First-principles data

We ran revPBE on ordered Ba0.5Sr0.5Hf0.5Ti0.5O3 in Pmmm, #47 (remark: doubtful: it includes the strain energy of another functional's geometry) and found that its excess enthalpy over a mechanical mixture of P4/mmm BaSrTi2O6 and P4/mmm BaSrHf2O6 is 12.60 meV atom⁻¹.